Computed values

According to B2GP-PLYP-D3(BJ)//ωB97X-D3(BJ), the gas-phase ion-pair dissociation e⁻ + MoI3 → MoI2⁺ + I⁻ + e⁻ (remark: not checked against measurements) has a thermochemical threshold energy at 0 K of 7.82 eV. At the B3LYP-D4/C-PCM level, the intermediate in the aqueous cleavage of the Si-O bond of SiH2(OH)-OSiH3 (a cluster model of hydrogen silsesquioxane) by F⁻ (3 further explicit waters, etchant at 1 mol/L, associative path; at this point: adduct) shows a Si-O distance (bond to the leaving group) of 1.794 Å, a Si-F distance (new bond) of 1.771 Å and an angle between the new bond and the bond to the leaving group of 179 degrees. According to r2SCAN+rVV10, Al-doped m-HfO2 (space group P21/c), 6.25 cat.% Al, with 1.56% compensating and 3.12% uncompensated vacancies on the O sites (stress-free, one quasi-random Hf30Al2O61 cell) (remark: not checked against measurements) has a shortest edge of the pseudocubic cell of 5.090 Å, a middle edge of the pseudocubic cell of 5.136 Å and a longest edge of the pseudocubic cell of 5.249 Å. According to r2SCAN, the recoil ejection of H from the surface of α-cristobalite SiO2(101) with 4.9 single silanols per nm² (kick along the outward normal to the H atom, which has 1 H-O bond to the surface and is outermost, 1.63 nm² cell at 0 K) has a length of its H-O bond to the surface (before the kick) of 0.97 Å, a Bader charge of the kicked H (before the kick) of 0.68 e and a mean Bader charge of the O bonded to it (before the kick) of -1.47 e. At the B2GP-PLYP-D3(BJ)//ωB97X-D3(BJ) level, gaseous Rh(cod)⁻ (singlet, anion of: (1,5-cyclooctadiene)rhodium) (remark: a ground state's spin is unsure) shows an electronic energy of the triplet relative to the singlet of 0.17 eV. According to HISS, a Si dangling bond back-bonded to three O atoms near the SiO2/Si(110) interface (4.3 Å into the amorphous SiO2 from interface 2) (remark: one site in one model; the same calculation in HSE06 missed its lab check) has a transition level above valence band of Si (+1/0) of 1.08 eV. According to ωB97M-V//ωB97X-D3(BJ), the gas-phase dissociation AlMe3⁻ → AlMe2⁻ + CH3 (remark: not checked against measurements; the ion is at best metastable) has a dissociation energy at 0 K of 2.51 eV. According to RPBE, Cl at the (10-13)[1-210] symmetric tilt grain boundary of hcp Ru (one solute atom per 0.67 nm²) (remark: the same calculation in r2SCAN missed its lab check) has a segregation energy from a substitutional site in bulk Ru (negative if bound) (most stable site) of -1.25 eV. At the scalar-relativistic r2SCAN level, the Ba–Ta pair (neutral atoms, isolated) (lowest electronic state found, the interaction energy over the bare nuclei's repulsion) (remark: not checked against measurements) shows a screening function (0.9 Å apart) of 0.00749, a screening function (1 Å apart) of 0.00530 and a screening function (1.1 Å apart) of 0.00377. According to r2SCAN, the Σ11 (441)/(-2-25)[1-10] asymmetric tilt grain boundary in fcc Rh (remark: a lower structure may exist; may depend on the cell's size) has a shortest Rh-Rh distance of 2.38 Å. According to RPBE//rev-vdW-DF2, cyclo[CH(SiI)CHCHCHCH](ads) → cyclo[CH(Si)CHCHCHCH](ads) + I(ads) over Si-terminated NbSi2 (10-12) (remark: not checked against measurements) has a reaction energy (each species adsorbed separately) of -0.81 eV. At the r2SCAN ΔSCF on r2SCAN+rVV10 geometries level, a Cl atom (bonded to Si, and to Ni of the surface; one of 2 alike) of intact adsorbed SiCl4 on bare NiSi (010) substrate (Pnma axes, b < a, c) (coverage 0.89 per nm²) (remark: not checked against measurements; the thin slab distorts; the surface is metastable, as it has a lower form; at best metastable, as a reacted form is lower) shows a core-level Cl 2p3/2 binding-energy shift (relative to Cl bonded to Si in gaseous SiCl4, after adding the adsorbate-free surface's work function) of -3.55 eV, an initial-state part of the Cl 2p3/2 shift (relative to Cl bonded to Si in gaseous SiCl4, after adding the adsorbate-free surface's work function) of -0.62 eV and a final-state (screening) part of the Cl 2p3/2 shift (relative to Cl bonded to Si in gaseous SiCl4, after adding the adsorbate-free surface's work function) of -2.93 eV. At the ωB97M-V/SMD//B3LYP-D4 level, the breaking of the Si-O bond in a cluster model of SiO2, Si(OH)3-OSiH3, on reaction with OH⁻ in the aqueous phase (no further explicit waters, etchant at 1 mol/L, associative path) (remark: this method missed its lab check; the change with temperature is unreliable; with so few waters the separated reactants lie too high, so the etchant seems too reactive) shows a Gibbs energy barrier at 80 °C (largest rise from the reactants or any minimum reached first) of 54.0 kJ/mol and a log10 of the Eyring rate per bond in s⁻¹ (80 °C, 1 mol/L of etchant) of 4.9. According to LDA, Hf0.5Zr0.5O2:(Ga,Ta) in the polar Pca2₁ phase, on 6.25% and 6.25% of cation sites respectively (stress-free, one quasi-random Hf14Zr14Ga2Ta2O64 cell, single domain, axis 1 the long one and 3 along the polarization as counted from fluorite) (remark: not checked against measurements) has an elastic constant C44 of 83 GPa, an elastic constant C55 of 88 GPa and an elastic constant C66 of 123 GPa. According to harmonic transition-state theory on RPBE//rev-vdW-DF2, the reaction MoOBr* → MoBr* + O* on Si-terminated tetragonal MoSi2(112) has a log10 of the forward rate constant in s⁻¹ (200 °C) of 1.0, a log10 of the forward rate constant in s⁻¹ (300 °C) of 3.1, a log10 of the forward rate constant in s⁻¹ (400 °C) of 4.5 and a log10 of the backward rate constant in s⁻¹ (300 °C, per site at unit coverages) of 3.0. According to LAK on r2SCAN geometries, an O atom (bonded to 2 In and 1 Zn; to 2 In and 2 Zn without the defect; 2.69 Å from the defect) at interstitial H (charge +1; as a hydroxyl; nearest metals Zn at 2.5 Å, Ga at 2.6 Å, Zn at 2.6 Å, In at 2.6 Å and In at 2.8 Å) in low-density non-crystalline InGaZnO4 (mass density 4.75 g/cm³) (remark: such values missed their lab check; a learned potential made the glass) has a quadrupole coupling C_Q of ¹⁷O of 4.38 MHz. At the r2SCAN on r2SCAN+rVV10 geometries level, the reaction Si-CH3 + H2O → Si-OH + CH4 of one molecule with one Si-CH3 bond in amorphous SiC:H with a hydrogen content of 42 at.% (simulation cell Si40C44H60) (at one 1.89 Å bond picked for a low product, with the attacked Si bonded to 3 C and 1 Si, and the leaving C to 3 H and 1 Si at angles of 107°, 107° and 119° to the bond) (remark: not checked against measurements; the glass is a bond-switching model) shows an energy of the molecule beside the bond before it reacts (relative to the free gas and the empty glass) of 0.66 eV. According to r2SCAN+rVV10, a free-standing (-201) film of 6 cation layers cut from β (C2/m) Ga2O3 (indexed on a 12.2 × 3.0 × 5.8 Å cell, 2×1 cell, with 4 HF taken up on each face per 45 Å² cell) (remark: not checked against measurements) has a surface energy (mean of both faces, relative to the crystal and free HF at 0 K) of -0.9 J/m2, an energy relative to the bulk β (C2/m) phase and free HF at 0 K of -213.0 meV per cation and an energy change from the bare film (per HF taken up, negative if favorable) of -1.543 eV. At the binary-encounter-Bethe (BEB) theory on Hartree-Fock orbitals with an ωB97M-V threshold level, gaseous LaCl2(SMe) (name: dichloro(methanethiolato)lanthanum) (remark: not checked against measurements; Hartree-Fock's electronic state may differ from DFT's) shows an electron-impact ionization rate coefficient (Maxwellian electrons, kT = 2 eV) of 5.9e-16 m³/s, an electron-impact ionization rate coefficient (Maxwellian electrons, kT = 3 eV) of 4.6e-15 m³/s, an electron-impact ionization rate coefficient (Maxwellian electrons, kT = 5 eV) of 2.8e-14 m³/s and an electron-impact ionization rate coefficient (Maxwellian electrons, kT = 10 eV) of 1.4e-13 m³/s. According to rev-vdW-DF2, the reaction NH* + O* → OH* + N* on Si-terminated CoSi2(111) precovered with 16.1 Si per nm² (1.12 nm² cell) (remark: not checked against measurements; the surface itself rearranges) has a reaction energy (each species adsorbed separately) of -0.34 eV. At the HSE06 (partly with r2SCAN force constants) + T-matrix and Boltzmann transport level, interstitial arsenic in magnesium monoxide (MgO) in Fm-3m (charge +3, no free-carrier scattering, 1e20 defects/cm³) (remark: the same calculation in r2SCAN missed its lab check on dopants that give free carriers; the defect's scattering is probably a little low) shows a mean phonon-defect scattering rate (2 THz) of 37 ns⁻¹, a mean phonon-defect scattering rate (3 THz) of 230 ns⁻¹, a mean phonon-defect scattering rate (4 THz) of 460 ns⁻¹, a mean phonon-defect scattering rate (6 THz) of 390 ns⁻¹, a mean phonon-defect scattering rate (8 THz) of 310 ns⁻¹ and a mean phonon-defect scattering rate (12 THz) of 370 ns⁻¹. According to r2SCAN, interstitial copper in hexagonal lanthanum sesquioxide has a distance from the Cu atom to its nearest neighbour, O (charge +3) of 1.84 Å, a distance from the Cu atom to its nearest neighbour, O (charge +2) of 1.93 Å, a distance from the Cu atom to its nearest neighbour, O (charge +1) of 2.07 Å and a distance from the Cu atom to its nearest neighbour, O (charge -1) of 2.53 Å. At the optB88-vdW//rev-vdW-DF2 level, the reaction TiCl4* + SiCl3* → TiCl3* + SiCl4* on Si-terminated TiSi(210) (axes b < c < a) (remark: the same calculation in rev-vdW-DF2 missed its lab check) shows an activation barrier from the separately adsorbed reactants of 2.01 eV. At the ωB97M-V//r2SCAN+rVV10 level, HCl adsorbed on the fluorinated m-HfO2(-111) surface with a surface F density of 18.3 nm⁻² (coverage 0.76 per nm², intact) (remark: not checked against measurements; the surface is metastable, as it has a lower form; a bond of the surface opens) shows an adsorption energy (negative if bound) of -0.36 eV. At the CCSD(T)//ωB97X-D3(BJ) level, the gas-phase protolysis TaF5 + HCl → TaClF4 + HF (remark: the same calculation in ωB97M-V missed its lab check on activation energies; the saddle lies below the separated products; its basis overbinds saddles with such heavy atoms, so the barrier is probably too low) shows an activation enthalpy at 298 K (from separated reactants, singlet path) of 18.4 kJ/mol. At the r2SCAN+rVV10 level, a short-circuited Ir(001)/KNbO3(001)/Ir(001) capacitor with a tetragonal P4mm film (17 cation planes thick, ending in NbO2, fcc Ir strained to fit the film, abrupt single-domain model) (remark: this method missed its lab check; sensitive to the k-mesh; carriers spilled into the film in r2SCAN+rVV10, so barriers and fields reflect a pinned band edge, not the interface; includes any change in the interface's bonding) shows a change in the electron barrier on polarization switching (pointing away from the electrode minus toward it) of 0.75 eV, a change in the electron barrier on polarization switching (pointing away from the electrode minus toward it, scaled to a thick film) of 1.14 eV and an effective screening length of 0.134 Å. At the PBEsol level, PdCaSi in P2_1/c (r2SCAN structure, axes b < a < c) shows a product ρλ of resistivity and mean free path (constant mean free path, from the conductivity's mean over directions) of 25.6 ×10⁻¹⁶ Ω m². At the LDA level, ZnO in the flat-layer P6_3/mmc-type hexagonal structure (planarity imposed), 41.7% of cation sites occupied by Be (stress-free, one quasi-random Zn28Be20O48 cell) (remark: not checked against measurements) shows an energy relative to the wurtzite phase of 239.9 meV per formula unit. According to rev-vdW-DF2, the band of the symmetric C-H stretch of CH3 bonded to O (2 modes per cell) at the reacting site after the step Si-H* + Si(nPr)(OMe)3 → Si-Si(nPr)(OMe)2* + MeOH on Si(100)-(2×1)-H phase with all dimers doubly occupied as H–Si–Si–H (1.2 nm² cell) (remark: the product may have lower forms) has a harmonic wavenumber (intensity-weighted mean) of 2886 cm-1. According to r2SCAN, an additional O atom in a-WSi2 (mean over cells, without zero-point energy) (remark: not checked against measurements; the glass itself settled at a site, which makes this unsure; a learned potential made the glass) has a solution energy at the most stable site (per atom, from triplet O2 gas) of -3.05 eV. At the r2SCAN+rVV10 level, an isolated Ru adatom on the bare RuAl(110) surface (unreacted with the surface) (remark: this method missed its lab check; the program warned about an electronic state; the slab's magnetism may be an artefact) shows a binding energy against the free atom (positive if bound) of 5.09 eV. According to LAK on r2SCAN geometries, an In atom (bonded to 6 O; to 5 O without the defect; 2.83 Å from the defect) at interstitial H (charge -1; as a hydroxyl; nearest metals Zn at 2.5 Å, Ga at 2.8 Å, In at 2.8 Å, In at 3.0 Å and In at 3.0 Å) in amorphous In-Ga-Zn oxide (In:Ga:Zn = 2:1:1) (remark: such values missed their lab check, which had only other elements; a learned potential made the glass; it may ionize in a larger cell; metals trap two of the electrons, and in HSE06 such forms are almost never as stable as charge +1) has a quadrupole coupling C_Q of ¹¹⁵In of -124 MHz.